DFT results

TaMnFe3Ge (space group P6_3mc), (11-20) slab
functional: r2SCAN+rVV10
specific surface energy: 2.57 J/m^2

rocksalt SnTe (space group Fm-3m), (210) slab
functional: r2SCAN+rVV10
specific surface energy: 0.39 J/m^2

W2MnB4 (space group Immm), (112) slab
functional: DFT (r2SCAN)
specific surface energy: 2.03 J/m^2

PBrCl4 (space group P4/nmm), (102) slab
functional: r2SCAN+rVV10
specific surface energy: 0.21 J/m^2

Li2Pd(OH)6 (space group P-3), (10-12) slab
functional: r2SCAN+rVV10
specific surface energy: 0.49 J/m^2

Ni3Ga2As (space group Pnma), (120) surface, no spin
functional: DFT (r2SCAN)
specific surface energy: 1.38 J/m^2

Y2Mn3Ni (space group R-3m), (01-12) slab
functional: DFT (r2SCAN)
specific surface energy: 1.51 J/m^2

Mo4Fe4GeSi3 (space group Pmn21), (111) surface, no spin
functional: DFT (PBEsol)
specific surface energy: 2.71 J/m^2

Nd2TiVO6 (space group C2/c), (100) surface
functional: DFT (r2SCAN)
remark: perhaps lowered by a distortion
specific surface energy: 1.42 J/m^2

c-Hf3N4, (211) slab
functional: DFT (r2SCAN)
remark: may be polar
specific surface energy: 2.21 J/m^2

Y2Mn3Ge (space group R-3m), (10-17) slab
functional: DFT (r2SCAN)
specific surface energy: 1.23 J/m^2

Rb3K(BF4)4 (space group P21/m), (410) surface
functional: DFT (r2SCAN)
specific surface energy: 0.15 J/m^2

Mn4Rh3Pt (space group I4/mmm), (110) slab
functional: DFT (r2SCAN)
specific surface energy: 2.14 J/m^2

La5Rh3Se2 (space group P-3m1), (10-13) slab
functional: DFT (r2SCAN)
specific surface energy: 0.76 J/m^2

ScHfMnCo3 (space group R3m), (12-32) slab
functional: r2SCAN+rVV10
specific surface energy: 2.51 J/m^2

NdFeO3 (space group Pnma), (100) slab
functional: DFT (r2SCAN)
specific surface energy: 1.35 J/m^2

Ba(O2)F (space group Cmme), (111) surface
functional: DFT (r2SCAN)
remark: perhaps lowered by a distortion
specific surface energy: 0.33 J/m^2

BNO4 (space group P2_1), (001) slab
functional: r2SCAN+rVV10
specific surface energy: 0.18 J/m^2

YFeCuGe2 (space group P2_1/m), (102) slab
functional: DFT (PBEsol)
specific surface energy: 1.43 J/m^2

Zr8CoPd8Pb7Bi (space group R3m), (11-20) slab
functional: DFT (r2SCAN)
specific surface energy: 1.39 J/m^2

alpha-FeF3, (11-20) slab
functional: r2SCAN+U
specific surface energy: 0.77 J/m^2

Cu2Sb-type MnAlGe (space group P4/nmm), (001) slab
functional: DFT (r2SCAN)
specific surface energy: 1.27 J/m^2

MgMn2N2 (space group C2/m), (201) surface
functional: DFT (r2SCAN)
specific surface energy: 1.31 J/m^2

Ba2Si(BF4)2F6 (space group P1), (001) slab
functional: DFT (r2SCAN)
specific surface energy: 0.20 J/m^2